Computed values

Zr2MgSc2 (space group P-3m1, No. 164) / r2SCAN / width of hyperbolic range: 0.00 eV / mean interband ε2 from 800 to 2500 nm: 47
Nb2Mo8Ga (space group C2/m) / r2SCAN / width of hyperbolic range: 0.00 eV / mean interband ε2 from 800 to 2500 nm: 72